## CdZrN₂ (202̄1) surface [P3m1, no. 156]
DFT (r2SCAN) results
surface energy per unit area: 1.47 J m⁻²

## Co₆H [P3̄1m, no. 162], wavelength: 633, thickness: 10
r2SCAN, for the best-conducting or the mean polarisation results
remark: above a zero of ε1 at 6.26 eV that is too damped to count
lowest plasmon energy ħω_p (highest-conductivity or averaged polarization): 14.85 eV

## Hf₂Ni₂Si₃ [C2/m, no. 12]
DFT (r2SCAN) results
V/N: 14.7 Å³/atom

## MgRhBi [P42/mnm]
r2SCAN+rVV10 results
net magnetization: 0.00 μ_B/atom